First-principles data

With DFT-r2SCAN, we obtain for Sc4Pt2Ag3 in P-3m1 a N(E_F) of 0.63 per eV per atom.